[binary-encounter-Bethe (BEB) theory on G0W0 levels//ωB97X-D3(BJ)] gaseous Co(OH)2, name: dihydroxocobalt (remark: not checked against measurements): total electron-impact ionization cross section at 10 eV = 0.00311 Å², total electron-impact ionization cross section at 12 eV = 0.163 Å², total electron-impact ionization cross section at 15 eV = 0.983 Å², total electron-impact ionization cross section at 20 eV = 2.48 Å², total electron-impact ionization cross section at 30 eV = 4.65 Å², total electron-impact ionization cross section at 50 eV = 6.81 Å²
[DD-RSH-CAM] 2H-molybdenum(IV) selenide, gadolinium dopant on a molybdenum site (remark: this method missed its lab check): highest thermodynamically stable charge state = 0.00 e
[HSE06 on r2SCAN geometries] a-In–Ga–Zn–O with cation ratio In:Ga:Zn = 10:1:1, H atom (neighbours Ga at 1.64 Å (which has 4 O), In at 2.16 Å (5 O); nearest O at 2.61 and 2.66 Å) at an O vacancy holding one H (charge 0; as H on metal; the missing O was bonded to 3 In and 1 Ga; nearest metals Ga at 1.8 Å, In at 2.3 Å, In at 2.5 Å, In at 2.8 Å and In at 3.5 Å) (remark: not checked against measurements; a learned potential made the glass; it may ionize in a larger cell; this form is never the stable one in HSE06): ¹H a_iso = 19.7 MHz, smallest-magnitude eigenvalue of the ¹H hyperfine matrix = 16.9 MHz, ¹H A-tensor principal value (middle by absolute value) = 17.7 MHz, strongest principal hyperfine coupling to the hydrogen-1 nucleus = 24.6 MHz
[r2SCAN] Ti₂N (dititanium nitride) (No. 136), vacancy-mediated migration of vanadium, Ti-site substitutional–vacancy pair, vacancy also on the Ti site (remark: not checked against measurements): solute–vacancy binding energy (positive = attractive) = 0.15 eV
[DD-PBE0 on HSE06 geometries] alpha-quartz GeO2 (P3121), Y on Ge's site next to a vacancy of O, charge 0, spin 1/2, about C1 symmetry, nucleus: Ge with 3 O at 1.77 to 1.82 Å, with the most spin (remark: this charge is never the stable one; the isotropic part lacks core polarization): isotropic ⁷³Ge hyperfine constant = -722 MHz, ⁷³Ge anisotropic hf coupling A_aniso (A∥ = A_iso + 2A_aniso) = -21.7 MHz
[DD-r2SCAN] β-gallium sesquioxide, molybdenum dopant on a gallium site, gallium site having 6 oxygen neighbours, mean distance 2.00 Å, excess of spin-up over spin-down worth 2 μB at charge +1 and 3 μB at charge 0 (remark: such values missed their lab check): vertical luminescence energy for conduction-band electron capture, initial defect charge +1 = 0.85 eV, E_abs for electron photoemission to the conduction band from q = 0 (vertical) = 2.95 eV
[CCSD(T)//ωB97X-D3(BJ)] gas-phase dissociative electron attachment e⁻ + TeH(NEt2) → TeH + NEt2⁻ (remark: not checked against measurements): thermochemical threshold at 0 K = 0.94 eV
[r2SCAN+rVV10//rev-vdW-DF2] formation of 2 OH* from H₂O₂* on Ir(111) at a precoverage of 7.8 CO nm⁻², slab area 1.03 × 10⁻¹⁴ cm² per cell (remark: the same calculation in rev-vdW-DF2 missed its lab check on clean surfaces' barriers; the layer rearranges into a higher form than its reference, and a lower one may exist): E_a from the adsorbed reactant = 0.08 eV, E_a,rev (from separately adsorbed products) = 2.41 eV